Computed values

Calculations on MgZn<sub>4</sub>Bi (space group F-43m, cubic) with r²SCAN yield a Zn–Zn nearest-neighbor distance of 2.66 angstrom, a Mg–Zn nearest-neighbor distance of 3.15 angstrom and a Zn–Bi nearest-neighbor distance of 3.16 angstrom.
With r²SCAN, we obtain for Li<sub>3</sub>Pd (space group Fm-3m, cubic) a L* of 85, a CIE 1976 a* coordinate of 1, a b* of 8 and a CIELAB chroma C* of 8.